Y4OsBr4 (space group C2/c) by r²SCAN+rVV10 shifted to the HSE06 gap -> calculated onset above band gap 0.20 eV, onset of direct absorption at 10 per μm 1.87 eV, direct absorption at 589 nm 16 per μm, efficiency of an ideal solar cell 0.5 μm thick by direct absorption 28.1 %
K2TiSb2S6 (space group C2/m) by r²SCAN+rVV10 shifted to the HSE06 gap -> calculated onset above band gap 0.07 eV, onset of direct absorption at 10 per μm 1.26 eV, direct absorption at 589 nm 26 per μm, efficiency of an ideal solar cell 0.5 μm thick by direct absorption 30.7 %
Rb2OsCl4F2 (space group I4/mmm) by r²SCAN+rVV10 shifted to the HSE06 gap -> calculated onset above band gap 1.06 eV, onset of direct absorption at 10 per μm 4.96 eV, direct absorption at 589 nm 0.00 per μm, efficiency of an ideal solar cell 0.5 μm thick by direct absorption 1.1 %
Na2NiOsO6 (space group P2_1/c) by r²SCAN+U shifted to the HSE06 gap -> calculated onset above band gap 0.15 eV, onset of direct absorption at 10 per μm 2.29 eV, direct absorption at 589 nm 0.29 per μm, efficiency of an ideal solar cell 0.5 μm thick by direct absorption 18.3 %